Calculated properties

According to BEEF-vdW on rev-vdW-DF2 geometries, an ordered monolayer of the phosphonic acid C10H6F17O3P (R-PO(OH)2 → RPO3H* + ½ H2, R = 1H,1H,2H,2H-perfluorodecyl) on bare (0001)-oriented ruthenium surface (packing density 2.65 molecules/nm², 1 per supercell) (remark: not checked against measurements) has a grafting energy per molecule from the vapour onto the ungrafted surface (favourable when negative) of -2.16 eV and a surface work function prior to functionalisation of 5.24 eV.

At the LAK on r²SCAN geometries level, an O atom (bonded to 2 Ga and 1 Zn at 1.85 to 1.97 Å) in a-In–Ga–Zn–O with cation ratio In:Ga:Zn = 1:2:1 (quenched sample no. 6, free of defects) (remark: such values missed their lab check; a learned potential made the glass) shows a C_Q(¹⁷O) of 5.15 MHz.

At the ωB97X-D3(BJ) level, the protonolysis reaction RhF₆ + (CH₃)₃CNH₂ → Rh((CH₃)₃CNH)F₅ + HF in the gas phase (remark: a species has a lower, rearranged form; a species is a high-lying quartet, not what would really form) shows a Rh-N distance (new bond, first product) of 2.03 angstrom, a Mayer bond order (MBO) of the newly formed Rh–N bond in the first product of 0.60 and a first product's Hirshfeld charge on rhodium of 0.86 e.

At the r²SCAN+rVV10 level, Pb adatom on free-standing 1L 1H-WSe₂ with a V_W + 3V_Se defect complex of adjacent sites, cut from the upper face (where the adatom comes to rest from above, 2D periodic sheet model with 77 atoms) shows an ε_HOMO relative to E_vac on the atom's side of -4.67 eV and a LUMO level, with the atom-side vacuum level as zero of -4.28 eV.

According to r2SCAN, ZnSe (F-43m) with I on 1.56% of the Se sites (3.4×10²⁰ cm⁻³) (periodic array of neutral dopants, at the undoped r2SCAN lattice, no spin-orbit coupling) (remark: not checked against measurements) has a number of free electrons per dopant atom of 1.

According to harmonic transition-state theory on r²SCAN+rVV10//rev-vdW-DF2, the reaction acac* → CH3C(O)CHC(CH2)O* + H* on Al/Cu-terminated θ-CuAl2(101) (acac: acetylacetonate) (remark: the same calculation in rev-vdW-DF2 missed its lab check on barriers) has a 200 °C forward rate constant, log10(k/s⁻¹) of 2.6, a 300 °C forward rate constant, log10(k/s⁻¹) of 4.2, a 400 °C forward rate constant, log10(k/s⁻¹) of 5.4 and a log10 of the reverse rate constant in s⁻¹ at 300 °C, per site at unit coverages of 4.9.

At the HSE06 level, interstitial carbon near the interface between amorphous Al₂O₃ and the underlying amorphous InGaZn₄O₇ (1.3 Å into the amorphous Al2O3 from interface 2, bonded to 2 O + 1 Zn at charge +2, bonded to 1 Al + 1 In + 2 O at charge 0) (remark: one site in one model; one charge is only metastable; includes a wider rearrangement of the stack; not converged with the cell's size; its depth differs with its charge; this method missed its lab check) shows an E(+2/0) − EV, with EV of amorphous Al₂O₃ of 2.86 eV and an energy from the +2/0 transition level up to the amorphous Al₂O₃ CBM of 2.58 eV.

According to LAK on r²SCAN geometries, an In atom (neighbours O at 2.12, 2.14, 2.15, 2.18, 2.30 and 2.33 Å; nearest metal Zn at 2.93 Å; 3.96 Å from the defect) at an O vacancy (charge +2; the missing O was bonded to 4 In; nearest metals In at 2.1 Å, In at 2.2 Å, In at 2.5 Å, In at 2.7 Å and In at 3.0 Å) in a-In–Ga–Zn–O with cation ratio In:Ga:Zn = 10:1:1 (remark: such values missed their lab check, which had only other elements; a learned potential made the glass; includes a lasting rearrangement of the glass; the sign means little, as η is near 1) has a ¹¹⁵In quadrupole coupling C_Q (eQV_zz/h) of -61 MHz and a quadrupolar asymmetry parameter ηQ of 0.95.

At the r²SCAN ΔSCF on r²SCAN+rVV10 geometries level, a Br atom (bonded to Hf of the surface) of reacted HBr (split into Br (on Hf) and H (on O)) on amorphous HfO₂ with a surface fluorine density of 6.7 nm⁻² (θ = 0.84 nm⁻²) (remark: not checked against measurements; one small patch, and a learned potential made the glass; the surface is metastable, as it has a lower form; other products may be lower) shows a chemical shift ΔEb of the bromine 3d5/2 binding energy relative to bromine bonded to hydrogen in HBr vapour of -3.75 eV, a Br 3d5/2 CLS in the initial-state approximation, relative to Br bonded to H in isolated HBr molecules of -1.51 eV and a final-state component ΔE_final of the Br 3d5/2 shift from Br bonded to H in HBr gas of -2.24 eV.

At the optB88-vdW//rev-vdW-DF2 level, CH₃NH(ads) → CH₂NH(ads) + H(ads) on Al-terminated NiAl(100) (remark: the same calculation in rev-vdW-DF2 missed its lab check; the barrier may be too low, as DFT didn't follow the whole path) shows an activation energy (Ea) relative to the adsorbed reactant state of 1.15 eV.

According to ωB97M-V/C-PCM//B3LYP-D4, the wet-etch reaction in which aqueous HF₂⁻ breaks the Si-Si bond of silicon modeled as a SiH(SiH₃)₂-SiH₃ cluster (1 additional explicit water molecule(s), etchant 1 mol/L, associative pathway) (remark: this method missed its lab check; rough, as its top isn't a saddle; with so few waters the barrier may be far off) has an activation free energy at 25 °C (largest rise from the reactants or any earlier minimum) of 114.3 kJ mol⁻¹ and a log10 of the Eyring rate constant per bond (s⁻¹) at 25 °C and 1 M etchant of -7.2.

According to r2SCAN, an O atom (neighbours Ga at 1.84 Å (which has 4 O), Ga at 1.86 Å (3 O), Zn at 1.91 Å (4 O); 2.99 Å from the defect) at an O vacancy with one H 3.6 Å away (charge 0; as H on metal; the missing O was bonded to 1 In, 2 Ga and 1 Zn; the metals nearest to the vacant site are Ga at 1.8 Å, Zn at 2.7 Å, Ga at 3.0 Å, Ga at 3.4 Å and Ga at 3.7 Å) in amorphous InGaZnO4 of low density (4.75 g/cm³) (remark: not checked against measurements; a learned potential made the glass; this form is never the stable one in HSE06) has a one-third of the trace of the ¹⁷O hyperfine tensor of -95.0 MHz, a ¹⁷O hyperfine principal value (smallest in magnitude) of -81.0 MHz, a principal value of A(¹⁷O) with the second-largest magnitude of -82.0 MHz and a principal ¹⁷O hyperfine coupling constant of largest magnitude of -121 MHz.